Computed values

Within r2SCAN meta-GGA, trigonal SnHgS₂ (P3m1) is found to have an E_form of -0.4 eV atom⁻¹.
Within BEEF-vdW, rhombohedral CoNiSn₄ (R-3m) is found to have an E_form of -0.1 eV atom⁻¹.
Zr3AgAl3Si2 (P-62m) was studied in HSE06 hybrid DFT, where its E_form equals -0.6 eV atom⁻¹.
Within BEEF-vdW, trigonal VNb₃C₂N₂ (P3m1) is found to have an E_form of -0.6 eV atom⁻¹.
Within r2SCAN meta-GGA, Y4As3S (Cmmm) is found to have an E_form of -2.0 eV atom⁻¹.
triclinic ZnZrPbO₅ (P-1) was studied in BLYP (remark: doubtful: it includes the strain energy of another functional's geometry), where its E_form equals -2.0 eV atom⁻¹.
SrAl2HfO6 (R3) was studied in r2SCAN meta-GGA, where its E_form equals -3.4 eV atom⁻¹.
tetragonal Sc₂MgSi₂ (P4/mbm) was studied in DFT (PBEsol), where its E_form equals -0.7 eV atom⁻¹.
trigonal Y₃Sb₂Se (P-3m1) was studied in WC, where its E_form equals -1.5 eV atom⁻¹.
wakefieldite (YVO₄) was studied in DFT (PBEsol), where its E_form equals -3.1 eV atom⁻¹.
Pb3Si5 (Pmm2) was studied in optB88-vdW, where its E_form equals 0.3 eV atom⁻¹.
Within r2SCAN meta-GGA, Hf₂AlC MAX phase is found to have an E_form of -0.8 eV atom⁻¹.
orthorhombic HfVCSi (Pmn2₁) was studied in HSE06 hybrid DFT (remark: doubtful: it includes the strain energy of another functional's geometry), where its E_form equals -0.4 eV atom⁻¹.
tetragonal HfZrGe₂As₂ (P4mm) was studied in optPBE-vdW, where its E_form equals -0.7 eV atom⁻¹.
Within r2SCAN meta-GGA, cubic CaZnGa₄O₈ (F-43m) is found to have an E_form of -2.2 eV atom⁻¹.
Within PET-OMAD-S (machine-learned potential), cubic Ti₆InSn (Pm-3) is found to have an E_form of -0.2 eV atom⁻¹.
rhombohedral CaZn₃Se₃Te (R3m) was studied in AM05 (remark: doubtful: it includes the strain energy of another functional's geometry), where its E_form equals -0.8 eV atom⁻¹.
hexagonal Os₂N (P6₃/mmc) was studied in PET-OMat-S (machine-learned potential), where its E_form equals 0.7 eV atom⁻¹.
orthorhombic Na₂HgBrCl₃ (Amm2) was studied in r2SCAN meta-GGA, where its E_form equals -1.5 eV atom⁻¹.
CsCdTlCl6 (P312) was studied in DFT-LDA, where its E_form equals -1.3 eV atom⁻¹.
Within DFT (PBEsol), tetragonal HfNbTi₂N₄ (I4/mmm) is found to have an E_form of -1.7 eV atom⁻¹.
Within TPSS, rhombohedral Li₂Cd₂PAs (R3m) (remark: doubtful: it includes the strain energy of another functional's geometry) is found to have an E_form of -0.5 eV atom⁻¹.
orthorhombic K₃H₂F (Immm) was studied in SG4, where its E_form equals -1.0 eV atom⁻¹.
Within BEEF-vdW, orthorhombic La₂RuP (Amm2) is found to have an E_form of -0.8 eV atom⁻¹.
trigonal YSc₃C₂S₂ (P3m1) was studied in HSE06 hybrid DFT (remark: doubtful: it includes the strain energy of another functional's geometry), where its E_form equals -1.5 eV atom⁻¹.
Within DFT-LDA, W3Ta (Pm-3n) is found to have an E_form of 0.1 eV atom⁻¹.
monoclinic RbC₂O₂ (C2/m) was studied in OFR2 (remark: doubtful: it relaxed to a cell whose proportions differ from the given one's by over 8%), where its E_form equals -1.0 eV atom⁻¹.
Within TPSS, tetragonal TaRu₃Si₂ (P4/mmm) is found to have an E_form of -0.6 eV atom⁻¹.
Within r2SCAN meta-GGA, orthorhombic W₃Ru (Immm) is found to have an E_form of 0.2 eV atom⁻¹.
trigonal InGa₄AlSb₆ (P3m1) was studied in r2SCAN meta-GGA, where its E_form equals -0.2 eV atom⁻¹.
Within DFT-LDA, tetragonal TiNi₃Li₂ (P4/mmm) (remark: doubtful: it includes the strain energy of another functional's geometry) is found to have an E_form of -0.1 eV atom⁻¹.
rhombohedral Ga₇As₄Sb₃ (R3m) was studied in PET-OMat-S+D3(BJ) (machine-learned potential), where its E_form equals -0.2 eV atom⁻¹.